crystal & case & functional & remark & result \\
\hline
isolated K⁰–As⁰ atom pair & ΔE = E$_{pair}$ − ΣE_atom, lowest electronic state identified & scalar-relativistic ωB97M-V & not checked against measurements & interatomic potential energy U(r) at r = 0.2 Å 11524.3 eV; interatomic potential energy U(r) at r = 0.25 Å 7036.7 eV; interatomic potential energy U(r) at r = 0.3 Å 4559.9 eV; interatomic potential energy U(r) at r = 0.35 Å 3124.2 eV; interatomic potential energy U(r) at r = 0.4 Å 2243.9 eV; interatomic potential energy U(r) at r = 0.45 Å 1644.1 eV \\
clean W(110) surface & HfCl4 adsorbed on a full inhibitor layer of thiophene (bound by thiophene → C4H4S*; 2.7 per nm²), 1.48 nm² supercell & r²SCAN+rVV10 & not checked against measurements & molecular adsorption energy, E(surface + molecule) − E(surface) − E(molecule) -0.80 eV \\